Relaxed structures from a DFT study of these cases:
- P on Si's site with added H near the interface of SiO2 on the polar faces of 4H-SiC
- P on Si's site near the interface of SiO2 on the polar faces of 4H-SiC

They can include metastable forms and reference structures, such as a clean host or a free molecule. Learned potentials proposed many of the starting structures, and made any amorphous part.

A periodic cell (C91H9O63PSi119, charge +1, net moment 1 μB), relaxed in r2SCAN:
283
Lattice="11.0972 0 0 -0.4268 11.089 0 -0.8096 0.6209 25.9901" pbc="T T T"
C 4.06 4.632 0.5
C 4.93 1.631 0.641
C 3.17 7.622 0.621
C 7.96 1.038 0.729
C 0.97 5.298 0.72
C 6.157 6.86 0.694
C 8.275 9.024 0.695
C 10.849 0.108 0.756
C 1.885 2.379 0.753
C 10.012 3.048 0.779
C 7.032 3.886 0.771
C 9.182 6.063 0.808
C 0.182 8.285 0.796
C 5.302 9.813 0.777
C 2.316 10.557 0.75
Si 3.625 2.895 1.224
Si 2.753 5.85 1.159
Si 6.594 2.171 1.338
Si 5.737 5.127 1.283
Si 7.853 7.318 1.341
Si 4.876 8.081 1.322
Si 1.895 8.815 1.331
Si 7.033 10.318 1.258
Si 1.458 0.657 1.369
Si 0.604 3.575 1.373
Si 8.737 4.313 1.38
Si -0.226 6.582 1.426
Si 9.982 9.496 1.367
Si 4.032 11.04 1.351
Si 9.632 1.361 1.485
C 2.749 5.84 3.121
C 6.593 2.148 3.23
C 3.618 2.895 3.158
C 5.727 5.108 3.189
C 7.874 7.315 3.229
C 4.877 8.068 3.211
C 1.904 8.801 3.226
C 7.033 10.308 3.185
C 4.033 11.033 3.235
C 1.467 0.665 3.254
C 9.601 1.384 3.325
C 0.618 3.606 3.257
C 8.734 4.353 3.257
C -0.222 6.568 3.284
C 9.999 9.517 3.254
Si 6.17 0.426 3.849
Si 3.183 1.175 3.846
Si 5.308 3.383 3.832
Si 2.339 4.122 3.812
Si 7.437 5.59 3.844
Si 4.447 6.337 3.811
Si 1.496 7.068 3.841
Si 6.591 8.568 3.824
Si 0.209 1.892 3.911
Si 8.297 2.629 3.88
Si 10.444 4.84 3.882
Si 9.58 7.8 3.878
Si 3.605 9.304 3.852
Si 0.618 10.023 3.87
Si 8.725 10.748 3.888
C 5.311 3.378 5.741
C 2.341 4.123 5.733
C 7.44 5.592 5.743
C 4.452 6.339 5.723
C 1.492 7.07 5.746
C 6.589 8.563 5.731
C 6.168 0.415 5.75
C 3.183 1.17 5.757
C 0.199 1.894 5.792
C 8.296 2.628 5.767
C 10.441 4.846 5.767
C 9.582 7.804 5.768
C 3.605 9.302 5.754
C 0.622 10.026 5.772
C 8.722 10.752 5.777
Si 4.883 8.064 6.349
Si 1.48 0.666 6.396
Si 9.577 1.393 6.38
Si 6.585 2.136 6.37
Si 3.611 2.89 6.379
Si 0.638 3.626 6.375
Si 8.726 4.358 6.366
Si 5.728 5.108 6.351
Si 2.761 5.842 6.374
Si -0.219 6.575 6.365
Si 7.862 7.323 6.353
Si 1.907 8.795 6.381
Si 10.01 9.529 6.389
Si 7.013 10.276 6.385
Si 4.035 11.024 6.379
C 5.723 5.111 8.247
C -0.216 6.581 8.249
C 7.857 7.331 8.242
C 1.478 0.669 8.293
C 9.575 1.39 8.26
C 6.579 2.127 8.261
C 3.612 2.883 8.287
C 0.643 3.628 8.261
C 8.729 4.357 8.251
C 2.759 5.843 8.287
C 4.884 8.063 8.255
C 1.909 8.795 8.285
C 10.014 9.534 8.28
C 7.01 10.278 8.291
C 4.033 11.018 8.289
Si 6.992 3.858 8.836
Si 9.159 6.111 8.827
Si 7.872 0.92 8.913
Si 4.883 1.651 8.936
Si 1.907 2.401 8.924
Si 10.037 3.106 8.851
Si 4.03 4.604 8.916
Si 1.049 5.347 8.909
Si 6.155 6.833 8.865
Si 3.195 7.567 8.899
Si 0.198 8.298 8.9
Si 8.3 9.046 8.891
Si 5.303 9.776 8.897
Si 2.328 10.524 8.914
Si -0.665 11.266 8.907
C 10.047 3.096 10.718
C 6.979 3.858 10.693
C 9.151 6.119 10.681
C 7.866 0.923 10.828
C 1.905 2.41 10.835
C 4.032 4.601 10.83
C 1.053 5.353 10.826
C 6.118 6.854 10.796
C 3.247 7.582 10.846
C 0.207 8.29 10.797
C 8.323 9.052 10.786
C 5.283 9.735 10.837
C 2.321 10.526 10.808
C -0.669 11.276 10.805
C 4.882 1.638 10.872
Si 8.729 4.353 11.116
Si 1.466 0.68 11.42
Si 5.755 5.077 11.405
Si -0.262 6.562 11.411
Si 7.886 7.309 11.408
Si 1.896 8.812 11.435
Si 10.031 9.547 11.41
Si 9.584 1.425 11.463
Si 6.601 2.166 11.464
Si 3.595 2.89 11.512
Si 0.602 3.623 11.466
Si 2.766 5.828 11.472
P 4.905 8.06 11.466
Si 7.032 10.275 11.458
Si 4.001 11.001 11.495
H 6.752 8.571 12.133
C 8.736 4.333 12.841
C 1.473 0.678 13.276
C 5.811 5.078 13.276
C -0.288 6.532 13.314
C 7.913 7.247 13.318
C 1.869 8.797 13.303
C 10.014 9.558 13.282
C 9.583 1.452 13.443
C 6.614 2.18 13.397
C 0.561 3.626 13.42
C 2.777 5.855 13.372
C 4.897 8.047 13.351
C 7.021 10.307 13.357
C 4.015 10.979 13.409
C 3.579 2.919 13.476
Si 7.635 5.421 13.825
Si 8.354 2.874 13.903
Si 10.191 4.788 13.871
Si 4.543 6.279 13.926
Si 1.415 7.072 13.914
Si 9.604 7.816 13.877
Si 0.613 10.051 13.906
Si 6.159 0.44 13.99
Si 3.155 1.148 13.981
Si 0.225 1.875 14.009
Si 5.341 3.412 13.983
Si 6.674 8.531 13.968
Si 3.536 9.227 14.035
Si 8.736 10.784 13.957
Si 2.238 4.19 14.064
C 8.716 4.396 15.171
H 1.258 7.155 15.36
O 4.806 6.194 15.549
O 9.525 7.95 15.503
O 0.674 10.215 15.549
O 6.035 0.437 15.598
O 2.957 1.023 15.609
O 5.508 3.648 15.606
O 6.97 8.566 15.604
O 3.361 8.917 15.641
O 8.727 10.518 15.583
O 0.431 1.664 15.666
O 1.981 4.489 15.672
Si 1.529 0.55 16.246
Si 8.469 9.01 16.158
H 8.694 4.436 16.256
Si 5.186 4.941 16.535
H 10.402 1.778 17.123
Si 2.388 5.142 17.115
O 2.434 6.759 17.094
Si 3.089 8.247 17.122
Si 6.216 0.744 17.166
O 7.442 1.783 17.314
O 3.875 4.591 17.407
O 6.274 5.308 17.662
O 8.735 8.961 17.721
O 1.643 0.427 17.843
O 4.876 1.443 17.762
O 4.549 8.171 17.79
O 6.085 10.396 17.867
O 10.003 1.524 17.965
O 2.105 9.131 18.051
O 1.493 4.588 18.338
Si 8.594 2.155 18.393
O 8.715 3.777 18.512
O 8.946 6.482 18.7
Si 5.578 9.064 18.651
Si 8.384 7.983 18.96
Si 1.477 10.33 18.951
O 6.772 8.061 19.069
Si 4.553 2.218 19.156
O 2.991 2.611 19.275
Si 5.884 5.045 19.262
O 5.493 3.486 19.394
Si 8.703 5.076 19.487
O 0.061 10.001 19.642
Si 1.879 3.706 19.664
H 4.828 5.932 19.737
O 8.139 1.455 19.78
O 4.838 9.562 19.98
O 7.229 5.231 20.142
O 0.526 2.994 20.2
O 2.497 10.674 20.18
O 4.96 1.173 20.31
O 9.047 8.584 20.289
O 9.805 4.868 20.64
Si 4.051 10.771 20.684
Si 10.091 9.694 20.82
O 2.433 4.656 20.883
Si 8.662 1.167 21.279
Si -0.518 3.602 21.298
O 9.254 10.992 21.299
O 9.515 2.478 21.726
O 1.05 6.705 21.751
O -0.226 9.037 22.078
O 7.349 0.926 22.215
Si 1.647 5.255 22.178
O 4.518 10.663 22.231
O 0.407 4.223 22.498
Si 0.193 7.643 22.756
Si 5.622 11.521 23.072
O 9.964 6.801 23.199
O 2.529 5.519 23.51
O 5.221 1.57 23.833
O 1.139 7.917 24.049
O 8.831 4.462 24.095
O 4.103 3.7 24.218
O 9.767 2.032 24.313
O 5.083 5.986 24.309
O 3.937 8.179 24.264
O 6.68 8.243 24.274
O 2.39 10.115 24.33
O 8.709 10.374 24.327
O 6.158 10.65 24.312
O -0.001 11.234 24.327
O 2.618 1.583 24.362
Si 9.59 5.879 24.465
Si 3.678 5.177 24.601
Si 4.072 2.204 24.744
Si 5.322 7.511 24.813
Si 2.442 8.559 24.759
Si 7.317 9.667 24.83
Si 1.498 11.317 24.895
Si 9.632 11.625 24.879
Si 8.798 3.122 25.038
O 7.446 2.139 25.322
O -0.094 5.661 25.281
O 8.551 6.766 25.351
H 0.993 3.011 25.647
H 6.254 4.495 25.666
H -0.648 8.859 25.691
H 4.46 10.444 25.674

A periodic cell (C91H9O63PSi119, charge +1, net moment 1 μB), relaxed in r2SCAN:
283
Lattice="11.0972 0 0 -0.4268 11.089 0 -0.8096 0.6209 25.9901" pbc="T T T"
C 4.065 4.645 0.498
C 4.934 1.643 0.637
C 3.174 7.636 0.618
C 7.962 1.052 0.725
C 1.888 2.392 0.749
C 0.974 5.312 0.719
C 6.161 6.874 0.692
C 8.28 9.036 0.694
C 2.319 10.57 0.746
C 10.852 0.121 0.752
C 10.015 3.062 0.774
C 7.035 3.901 0.769
C 9.186 6.077 0.807
C 0.187 8.298 0.793
C 5.305 9.825 0.774
Si 3.629 2.909 1.219
Si 2.757 5.864 1.157
Si 6.597 2.186 1.333
Si 5.74 5.141 1.283
Si 7.856 7.331 1.341
Si 4.88 8.095 1.32
Si 1.899 8.829 1.329
Si 7.036 10.331 1.254
Si 4.035 11.053 1.347
Si 1.46 0.671 1.363
Si 0.607 3.589 1.369
Si 8.74 4.328 1.378
Si -0.222 6.596 1.425
Si 9.986 9.509 1.363
Si 9.635 1.376 1.48
C 2.754 5.856 3.12
C 1.47 0.679 3.248
C 6.597 2.165 3.225
C 3.622 2.912 3.152
C 5.731 5.125 3.19
C 7.878 7.33 3.229
C 4.881 8.084 3.21
C 1.908 8.816 3.224
C 10.005 9.53 3.25
C 7.038 10.323 3.181
C 4.036 11.048 3.231
C 9.605 1.401 3.318
C 0.622 3.621 3.253
C 8.738 4.369 3.256
C -0.219 6.583 3.283
Si 6.174 0.442 3.842
Si 3.185 1.193 3.837
Si 5.312 3.399 3.829
Si 2.343 4.139 3.808
Si 7.44 5.606 3.845
Si 4.451 6.354 3.814
Si 1.499 7.084 3.841
Si 6.595 8.583 3.823
Si 0.214 1.907 3.905
Si 8.301 2.644 3.876
Si 10.448 4.855 3.88
Si 9.584 7.815 3.878
Si 3.609 9.318 3.851
Si 0.623 10.037 3.867
Si 8.733 10.763 3.879
C 6.174 0.432 5.739
C 3.182 1.191 5.742
C 5.314 3.395 5.739
C 2.345 4.142 5.728
C 7.443 5.607 5.745
C 4.457 6.361 5.731
C 1.495 7.086 5.746
C 6.594 8.58 5.732
C 0.206 1.911 5.785
C 8.301 2.644 5.763
C 10.445 4.861 5.766
C 9.585 7.818 5.77
C 3.61 9.319 5.754
C 0.627 10.04 5.771
C 8.737 10.77 5.762
Si 1.485 0.682 6.39
Si 9.586 1.41 6.372
Si 6.589 2.152 6.364
Si 3.613 2.908 6.372
Si 0.643 3.641 6.371
Si 8.73 4.372 6.365
Si 5.731 5.124 6.354
Si 2.764 5.858 6.375
Si -0.216 6.589 6.365
Si 7.864 7.338 6.357
Si 4.889 8.087 6.362
Si 1.912 8.809 6.381
Si 10.015 9.544 6.388
Si 7.03 10.299 6.366
Si 4.034 11.051 6.36
C 7.856 7.344 8.25
C 1.483 0.681 8.288
C 9.589 1.409 8.251
C 6.584 2.144 8.255
C 3.611 2.903 8.278
C 0.649 3.641 8.256
C 8.733 4.37 8.251
C 5.724 5.129 8.253
C 2.763 5.86 8.289
C -0.214 6.593 8.251
C 4.895 8.103 8.288
C 1.915 8.806 8.289
C 10.016 9.545 8.281
C 7.039 10.309 8.254
C 4.027 11.057 8.253
Si 10.045 3.121 8.848
Si 6.996 3.87 8.836
Si 9.16 6.124 8.829
Si 7.889 0.943 8.902
Si 4.882 1.678 8.926
Si 1.911 2.411 8.92
Si 4.029 4.616 8.916
Si 1.05 5.356 8.909
Si 6.153 6.85 8.877
Si 3.203 7.58 8.904
Si 0.201 8.31 8.9
Si 8.298 9.063 8.893
Si 5.328 9.861 8.855
Si 2.339 10.539 8.905
Si -0.659 11.278 8.903
C 10.056 3.107 10.714
C 6.992 3.841 10.691
C 9.145 6.129 10.684
C 5.377 10.052 10.72
C 7.91 0.96 10.822
C 1.904 2.409 10.835
C 4.025 4.602 10.833
C 1.032 5.337 10.826
C 6.149 6.793 10.817
C 0.207 8.294 10.798
C 8.29 9.053 10.797
C 2.34 10.527 10.803
C -0.665 11.276 10.801
C 4.875 1.692 10.868
C 3.186 7.534 10.853
Si 8.733 4.356 11.116
H 5.162 9.027 11.051
Si 1.471 0.675 11.416
Si 5.762 5.021 11.425
Si -0.266 6.563 11.412
Si 7.887 7.316 11.412
Si 1.895 8.819 11.443
Si 10.018 9.546 11.404
Si 7.066 10.338 11.436
Si 9.603 1.442 11.459
Si 6.612 2.164 11.459
Si 3.589 2.902 11.513
Si 0.598 3.615 11.468
Si 2.728 5.785 11.492
Si 4.012 11.062 11.477
P 4.763 7.5 11.695
C 8.734 4.329 12.841
C 1.474 0.666 13.274
C 5.816 5.043 13.303
C -0.295 6.526 13.315
C 7.893 7.258 13.295
C 1.87 8.785 13.307
C 10.012 9.55 13.276
C 7.015 10.27 13.323
C 9.583 1.443 13.442
C 6.621 2.158 13.395
C 0.556 3.612 13.423
C 2.756 5.831 13.395
C 4.901 7.997 13.44
C 4.021 10.966 13.399
C 3.577 2.906 13.482
Si 7.635 5.418 13.827
Si 8.355 2.866 13.9
Si 10.19 4.781 13.872
Si 1.403 7.06 13.926
Si 9.591 7.81 13.869
Si 0.608 10.041 13.904
Si 8.726 10.77 13.945
Si 6.168 0.414 13.981
Si 3.158 1.131 13.978
Si 0.223 1.861 14.011
Si 5.346 3.375 13.998
Si 4.53 6.218 13.979
Si 6.681 8.522 13.963
Si 3.531 9.218 14.043
Si 2.227 4.166 14.081
C 8.719 4.395 15.17
H 1.244 7.153 15.372
O 9.516 7.94 15.495
O 0.667 10.201 15.547
O 6.048 0.412 15.593
O 2.962 0.999 15.606
O 5.51 3.584 15.627
O 4.786 6.114 15.596
O 6.966 8.561 15.594
O 3.348 8.906 15.649
O 8.717 10.51 15.574
O 0.439 1.651 15.667
O 1.976 4.454 15.691
Si 1.532 0.533 16.245
Si 8.466 9.003 16.153
H 8.699 4.433 16.256
Si 5.182 4.863 16.57
H 10.411 1.772 17.119
Si 2.389 5.106 17.133
O 2.446 6.723 17.102
Si 3.084 8.22 17.127
Si 6.218 0.73 17.162
O 7.45 1.763 17.309
O 3.865 4.525 17.438
O 6.271 5.247 17.688
O 8.731 8.949 17.715
O 4.884 1.445 17.758
O 4.547 8.154 17.788
O 1.228 11.494 17.841
O 6.072 10.383 17.873
O 10.012 1.516 17.961
O 2.093 9.097 18.055
Si 8.6 2.141 18.388
O 1.487 4.561 18.355
O 8.716 3.764 18.51
O 8.943 6.468 18.699
Si 5.573 9.045 18.653
Si 8.383 7.97 18.957
Si 1.475 10.306 18.95
O 6.771 8.043 19.061
Si 4.552 2.193 19.166
O 2.989 2.579 19.294
Si 5.888 5.013 19.293
O 5.488 3.459 19.442
Si 8.708 5.061 19.487
O 0.052 9.994 19.633
Si 1.879 3.678 19.679
O 8.144 1.44 19.774
H 4.837 5.912 19.758
O 4.835 9.525 19.989
O 0.528 2.966 20.219
O 7.24 5.209 20.158
O 2.495 10.64 20.182
O 4.963 1.131 20.302
O 9.043 8.575 20.285
O 9.818 4.856 20.634
Si 4.048 10.736 20.688
Si 10.088 9.686 20.815
O 2.432 4.635 20.893
Si 8.659 1.158 21.276
Si -0.519 3.588 21.306
O 9.252 10.984 21.3
O 9.505 2.471 21.728
O 1.053 6.696 21.75
O -0.22 9.033 22.069
O 7.342 0.915 22.206
Si 1.646 5.244 22.183
O 4.517 10.642 22.236
O 0.403 4.216 22.506
Si 0.201 7.642 22.751
Si 5.616 11.515 23.068
O 9.967 6.808 23.196
O 2.528 5.514 23.514
O 5.213 1.569 23.819
O 1.149 7.923 24.041
O 8.831 4.475 24.092
O 4.123 3.711 24.22
O 9.767 2.046 24.312
O 5.084 6.001 24.305
O 3.942 8.195 24.262
O 6.684 8.254 24.271
O 2.389 10.128 24.325
O 8.71 10.387 24.324
O 6.159 10.662 24.317
O 0 11.248 24.322
O 2.618 1.599 24.36
Si 9.592 5.89 24.464
Si 3.685 5.185 24.601
Si 4.076 2.213 24.739
Si 5.326 7.524 24.811
Si 2.446 8.572 24.755
Si 7.321 9.678 24.829
Si 1.5 11.331 24.891
Si 9.634 11.638 24.876
Si 8.797 3.136 25.035
O 7.444 2.155 25.317
O -0.092 5.675 25.28
O 8.554 6.78 25.349
H 0.996 3.025 25.643
H 6.257 4.513 25.664
H -0.642 8.87 25.687
H 4.462 10.456 25.672

A periodic cell (C91H9O63PSi119, charge -1, net moment 1 μB), relaxed in r2SCAN:
283
Lattice="11.0972 0 0 -0.4268 11.089 0 -0.8096 0.6209 25.9901" pbc="T T T"
C 4.063 4.639 0.478
C 4.932 1.639 0.622
C 3.174 7.632 0.608
C 10.852 0.113 0.739
C 7.963 1.048 0.714
C 1.89 2.387 0.733
C 0.975 5.303 0.707
C 6.164 6.865 0.675
C 8.28 9.029 0.68
C 2.318 10.565 0.734
C 10.014 3.056 0.758
C 7.035 3.893 0.752
C 9.184 6.067 0.793
C 0.185 8.29 0.778
C 5.305 9.82 0.759
Si 2.76 5.857 1.149
Si 3.629 2.903 1.212
Si 6.594 2.181 1.326
Si 5.739 5.131 1.274
Si 7.857 7.323 1.332
Si 4.883 8.087 1.312
Si 1.896 8.822 1.318
Si 7.037 10.324 1.251
Si 4.035 11.048 1.337
Si 1.458 0.668 1.358
Si 0.606 3.577 1.364
Si 8.739 4.318 1.366
Si -0.224 6.587 1.413
Si 9.985 9.501 1.355
Si 9.64 1.369 1.474
C 3.619 2.899 3.139
C 2.753 5.841 3.1
C 1.47 0.669 3.237
C 6.595 2.151 3.21
C 0.618 3.609 3.24
C 8.738 4.354 3.24
C 5.732 5.11 3.172
C 7.88 7.317 3.212
C 4.881 8.074 3.191
C 1.905 8.805 3.205
C 10.002 9.524 3.236
C 7.038 10.311 3.168
C 4.037 11.04 3.215
C 9.602 1.391 3.309
C -0.221 6.572 3.264
Si 6.176 0.427 3.837
Si 3.184 1.179 3.832
Si 5.311 3.383 3.814
Si 2.338 4.123 3.798
Si 7.441 5.592 3.832
Si 4.45 6.34 3.79
Si 1.498 7.068 3.826
Si 6.595 8.572 3.806
Si 3.609 9.308 3.834
Si 0.211 1.895 3.895
Si 8.298 2.629 3.873
Si 10.448 4.843 3.872
Si 9.587 7.805 3.862
Si 0.62 10.028 3.854
Si 8.728 10.755 3.874
C 6.172 0.412 5.732
C 3.183 1.167 5.736
C 5.313 3.368 5.718
C 2.343 4.112 5.709
C 7.445 5.59 5.724
C 4.455 6.332 5.694
C 1.494 7.067 5.723
C 9.593 7.804 5.746
C 6.597 8.559 5.704
C 3.607 9.299 5.725
C 0.62 10.028 5.749
C 0.201 1.892 5.777
C 8.298 2.628 5.757
C 10.443 4.845 5.755
C 8.73 10.752 5.757
Si 5.73 5.098 6.327
Si 2.762 5.831 6.347
Si 7.875 7.325 6.331
Si 4.888 8.061 6.324
Si 1.483 0.665 6.386
Si 9.579 1.392 6.374
Si 6.589 2.131 6.365
Si 3.614 2.885 6.367
Si 0.641 3.624 6.367
Si 8.728 4.358 6.361
Si -0.212 6.574 6.358
Si 1.906 8.799 6.353
Si 10.014 9.528 6.381
Si 7.023 10.274 6.366
Si 4.035 11.021 6.359
C 8.732 4.362 8.248
C 5.729 5.099 8.208
C 2.762 5.827 8.241
C -0.209 6.585 8.243
C 7.879 7.337 8.205
C 4.892 8.062 8.213
C 1.904 8.806 8.24
C 1.484 0.67 8.282
C 9.578 1.394 8.255
C 6.585 2.125 8.259
C 3.618 2.884 8.277
C 0.645 3.628 8.252
C 10.016 9.537 8.276
C 7.028 10.279 8.257
C 4.032 11.024 8.256
Si 6.993 3.861 8.836
Si 9.163 6.121 8.829
Si 6.182 6.82 8.81
Si 3.177 7.561 8.829
Si 7.876 0.911 8.911
Si 4.885 1.645 8.932
Si 1.914 2.402 8.914
Si 10.039 3.112 8.85
Si 4.041 4.61 8.899
Si 1.06 5.348 8.898
Si 0.209 8.306 8.894
Si 8.299 9.046 8.892
Si 5.317 9.793 8.853
Si 2.338 10.522 8.9
Si -0.659 11.269 8.9
C 10.048 3.109 10.718
C 6.981 3.867 10.7
C 9.15 6.14 10.692
C 6.168 6.837 10.692
C 3.203 7.569 10.713
C 7.873 0.909 10.838
C 1.915 2.415 10.825
C 4.047 4.613 10.82
C 1.066 5.358 10.819
C 0.223 8.303 10.796
C 8.301 9.05 10.801
C 5.311 9.757 10.751
C 2.337 10.524 10.802
C -0.66 11.28 10.794
C 4.888 1.63 10.871
Si 8.73 4.37 11.122
P 4.894 8.029 11.235
Si 1.479 0.682 11.409
Si 5.763 5.113 11.415
Si -0.252 6.574 11.404
Si 7.868 7.324 11.426
Si 1.932 8.805 11.437
Si 10.026 9.548 11.394
Si 9.594 1.43 11.457
Si 6.607 2.167 11.456
Si 3.611 2.898 11.497
Si 0.611 3.63 11.459
Si 2.789 5.855 11.458
Si 7.019 10.255 11.475
Si 4.025 10.972 11.499
C 8.738 4.358 12.851
H 4.947 8.188 13.024
C 1.488 0.684 13.269
C 5.809 5.128 13.324
C -0.276 6.545 13.307
C 1.926 8.798 13.337
C 10.026 9.568 13.26
C 9.597 1.465 13.436
C 6.628 2.186 13.384
C 0.578 3.639 13.416
C 2.813 5.889 13.373
C 7.878 7.302 13.361
C 7.02 10.267 13.398
C 4.027 10.97 13.442
C 3.59 2.929 13.463
Si 7.642 5.455 13.847
Si 8.363 2.886 13.901
Si 10.206 4.804 13.87
Si 1.434 7.076 13.918
Si 9.615 7.832 13.865
Si 0.625 10.051 13.886
Si 8.752 10.793 13.949
Si 6.173 0.442 13.996
Si 3.171 1.156 13.968
Si 0.241 1.885 14.002
Si 5.354 3.414 13.967
Si 2.264 4.211 14.046
Si 4.553 6.305 14.112
C 4.936 8.107 14.156
Si 6.699 8.554 14.227
Si 3.524 9.263 14.291
C 8.736 4.405 15.176
H 1.288 7.111 15.37
O 9.684 7.992 15.502
O 0.62 10.236 15.531
O 6.051 0.472 15.617
O 2.962 1.026 15.604
O 5.52 3.491 15.618
O 8.853 10.576 15.591
O 0.454 1.679 15.672
O 2.024 4.473 15.673
O 4.685 5.938 15.704
O 7.19 8.614 15.806
O 3.038 9.115 15.874
Si 1.538 0.538 16.234
Si 8.699 9.075 16.215
H 8.725 4.438 16.263
Si 5.154 4.705 16.617
H 10.403 1.778 17.069
Si 2.408 5.071 17.138
Si 6.21 0.819 17.173
O 2.47 6.691 17.182
Si 2.994 8.235 17.244
O 7.462 1.827 17.335
O 3.839 4.391 17.51
O 6.257 5.099 17.725
O 4.899 1.574 17.776
O 4.518 8.221 17.784
O 8.977 9.018 17.785
O 1.267 11.432 17.831
O 10.037 1.566 17.941
O 6.033 10.482 17.913
O 1.463 4.516 18.336
O 1.99 8.968 18.284
Si 8.631 2.18 18.396
O 8.748 3.8 18.558
Si 5.575 9.098 18.622
O 8.957 6.517 18.734
Si 8.442 8.042 18.96
O 6.828 8.133 18.951
Si 1.448 10.306 19.015
Si 4.526 2.22 19.222
Si 5.87 5.011 19.334
O 2.947 2.538 19.37
Si 8.708 5.11 19.513
O 5.407 3.496 19.628
Si 1.846 3.671 19.682
H 4.856 5.984 19.73
O 0.014 10.114 19.718
O 8.188 1.456 19.777
O 4.856 9.507 20.002
O 0.485 2.988 20.237
O 7.234 5.243 20.173
O 2.498 10.65 20.223
O 4.981 1.105 20.287
O 9.018 8.623 20.343
O 9.809 4.915 20.672
Si 4.06 10.72 20.694
O 2.404 4.656 20.874
Si 10.061 9.735 20.882
Si 8.645 1.202 21.301
Si -0.542 3.632 21.328
O 9.227 11.024 21.388
O 9.467 2.53 21.749
O 1.044 6.719 21.746
O -0.232 9.053 22.108
O 7.312 0.964 22.201
Si 1.642 5.268 22.176
O 4.526 10.636 22.242
O 0.401 4.242 22.519
Si 0.192 7.651 22.765
Si 5.61 11.525 23.074
O 9.96 6.808 23.191
O 2.538 5.534 23.493
O 5.197 1.57 23.817
O 1.147 7.917 24.047
O 8.839 4.463 24.071
O 4.101 3.708 24.191
O 3.939 8.19 24.249
O 6.675 8.259 24.249
O 2.607 1.594 24.343
O 9.763 2.033 24.298
O 5.085 5.997 24.284
O 2.385 10.123 24.307
O 8.711 10.377 24.31
O 6.171 10.67 24.307
O -0.002 11.241 24.309
Si 9.588 5.881 24.458
Si 3.683 5.185 24.593
Si 4.059 2.216 24.737
Si 5.325 7.519 24.802
Si 2.447 8.571 24.757
Si 7.321 9.674 24.824
Si 1.497 11.324 24.886
Si 9.633 11.628 24.871
Si 8.797 3.128 25.027
O 7.441 2.153 25.3
O -0.094 5.671 25.265
O 8.541 6.766 25.331
H 0.996 3.021 25.629
H 6.26 4.501 25.648
H -0.646 8.864 25.673
H 4.463 10.453 25.657
